## hexagonal Mg6Y6Rh2Ag2ZnAu in P-6
TM results
remark: doubtful: it includes the strain energy of another functional's geometry
energy of mixing from Mg3Y3RhAgZn and Mg3Y3RhAgAu in the P-6 structure: 2.466 meV/atom